formula & symmetry & system & theory & remark & spin polarisation near the Fermi level [%] \\
\hline
Co2 Ga2 Sr1(100) & I4/mmm & film thickness 4.1 Å & r2SCAN meta-GGA & doubtful & 3.62 \\